DFT results

Sb4O3 (space group R-3m, #166); r2SCAN+rVV10; near-Fermi-level density of states (DOS, window half-width ≈ 0.2 eV) 0.241 states/eV per atom
La3Mg4Lu (space group P4/mmm); HSE06; near-Fermi-level density of states (DOS, window half-width ≈ 0.2 eV) 0.927 states/eV per atom
Zr3AlN (space group Cmcm, #63), +3% axial strain along [010] at fixed cross-section; r2SCAN; near-Fermi-level density of states (DOS, window half-width ≈ 0.2 eV) 0.536 states/eV per atom; elastic strain energy 10.14 meV per atom; uniaxial stress σ (positive in tension) 5.931 GPa
Fe3SiO (space group Cmcm, #63); HISS; near-Fermi-level density of states (DOS, window half-width ≈ 0.2 eV) 0.206 states/eV per atom; DOS spin polarization near E_F -22.34 %; highest spin moment of any atom 3.301 μB
Ta8Ge (space group I4/mmm, #139), using the Ta8In cell parameters; PBEsol; near-Fermi-level density of states (DOS, window half-width ≈ 0.2 eV) 1.012 states/eV per atom; elastic modulus C11 132.2 GPa; elastic modulus C12 230.7 GPa; elastic modulus C13 151.0 GPa; elastic modulus C33 232.3 GPa; elastic modulus C44 69.52 GPa
Sr3SiO (space group Pm-3m, #221), using the Ca3SiO cell parameters; HSE06; near-Fermi-level density of states (DOS, window half-width ≈ 0.2 eV) 0.017 states/eV per atom
Au2GaSn2 (space group Cmc2_1, #36), ε_[010] = +1.2%, uniaxial; HSE06; near-Fermi-level density of states (DOS, window half-width ≈ 0.2 eV) 0.220 states/eV per atom; elastic strain energy 0.787 meV per atom; uniaxial stress σ (positive in tension) 0.887 GPa
Ca4NiPd3Zn2 (space group C2, #5); AM05; near-Fermi-level density of states (DOS, window half-width ≈ 0.2 eV) 0.433 states/eV per atom
Li2RhGa (space group F-43m, #216), under biaxial strain of -1.2% in the (001) plane; rev-vdW-DF2; near-Fermi-level density of states (DOS, window half-width ≈ 0.2 eV) 0.333 states/eV per atom; avg. Fermi velocity v_F 7.641 10⁵ m/s; elastic strain energy 1.143 meV per atom; mean in-plane stress (negative in compression) -1.051 GPa
TaW3 (space group Immm, #71), under biaxial strain of +3% in the (100) plane; PBEsol; near-Fermi-level density of states (DOS, window half-width ≈ 0.2 eV) 0.410 states/eV per atom; avg. Fermi velocity v_F 7.315 10⁵ m/s; elastic strain energy 45.27 meV per atom; mean in-plane stress (negative in compression) 14.43 GPa
Ti3Fe2Pd (space group P4/mmm); LDA; near-Fermi-level density of states (DOS, window half-width ≈ 0.2 eV) 0.729 states/eV per atom
Y2BiN2 (space group I4/mmm, #139); PBEsol; near-Fermi-level density of states (DOS, window half-width ≈ 0.2 eV) 0.925 states/eV per atom